Calculated properties

| Formula | Space group | System | Functional | Remark | Electron effective mass m* [m_e] |
|---|---|---|---|---|---|
| Mn4Si7 | No. 116 | +1.6% uniaxial strain along [001], other dimensions held | PBEsol | doubtful: the result may have an error that comes from the set-up or the analysis | 2.77 |
| H2La2STe | No. 164 | - | r2SCAN | - | 0.39 |
| HfLiNaO6Te | No. 146 | - | r2SCAN | - | 0.63 |
| BrPbSbSr | No. 160 | - | MS0 | - | 0.22 |
| CS2 | No. 60 | - | LDA | - | 0.99 |
| InK2O4Sc | No. 187 | - | r2SCAN | - | 0.51 |
| YLu2NbO7 | Cmcm | on the lattice of LaLu2NbO7 | PBEsol | doubtful | 1.63 |
| La2O12Sr2W2Zn | No. 166 | - | r2SCAN | - | 1.85 |
| Br2HTl | No. 140 | +4.5% shear strain between [110] and [001] | GLLB-SC | - | 0.36 |
| C18H18Br2N2O2 | No. 2 | at 2 GPa | r2SCAN+D3(BJ) | doubtful | 3.04 |
| SrAuO2 | C2/m | -1% uniaxial strain along [010] | mBJ | doubtful | 0.70 |
| Hf2Se6Te | No. 162 | - | LDA | - | 0.73 |